Calculated properties

| compound | symmetry | system | method | remark | result |
|---|---|---|---|---|---|
| (111) Cu₂O surface | Pn-3m, No. 224 | thickness t = 4.9 Å | PBE+D3 | doubtful: it includes the strain energy of another functional's geometry | E_surf 1.1 J m⁻² |
| (001) NaSbO₂ surface | C2/c, No. 15 | thickness t = 6.6 Å | r2SCAN meta-GGA | - | E_surf 0.5 J m⁻² |
| (100) Au₃Pd surface | I4/mmm, No. 139 | thickness t = 6.1 Å | r2SCAN meta-GGA | - | work function Φ 5.1 eV |
| (11-20) hexagonal close-packed Os surface | - | thickness t = 12.4 Å | PET-OMat-S (machine-learned potential) | - | E_surf 3.8 J m⁻² |